## IrCo3 (space group Cmmm)
DFT-PBE results
net moment: 1.31 μB per atom

## Bi3PbCo2 (space group Pnnm)
DFT-PBE results
net moment: 0.00 μB per atom

## RbLi2MnO3 (space group Pmmn)
PBE+U results
net moment: 0.57 μB per atom

## Be2Cr2Co (space group Pnnm)
DFT-PBE results
net moment: 0.00 μB per atom

## MnTiZn2O6 (space group P4/mmm), in the Cd2TiMnO6 lattice
PBE+U results
net moment: 0.32 μB per atom

## VNb2TaO8 (space group Pm), +6.75% shear strain between [010] and [100]
WC results
net moment: 0.20 μB per atom

## Co3MnB4O12 (space group R-3)
PBE+U results
net moment: 0.50 μB per atom

## ReW3Se8 (space group P-6m2)
DFT (LDA) results
net moment: 0.00 μB per atom

## InFe2P (space group P21), -0.8% (100) biaxial strain
DFT-PBEsol results
net moment: 0.54 μB per atom

## Mn3GaN (space group Pm-3m), +1.5% biaxial strain in the (001) plane
DFT-PBE results
net moment: 0.62 μB per atom

## MgAg5VO6 (space group P-31c)
PBE+U results
net moment: 0.00 μB per atom

## VPt2S6, sheet, on the lattice of VPt2Se6
vdW-DF-cx results
net moment: 0.11 μB per atom

## CrPdO2 (space group C2/m), uniaxial [010] strain of +3%, laterally clamped
revPBE results
net moment: 0.00 μB per atom

## MnCoFe2 (space group R3m)
DFT-PBEsol results
remark: doubtful
net moment: 0.97 μB per atom

## CoCrBr4 (space group Cmmm)
RPBE results
net moment: 0.63 μB per atom

## ZrFeAgF7 (space group Cmcm)
DFT (r2SCAN) results
net moment: 0.40 μB per atom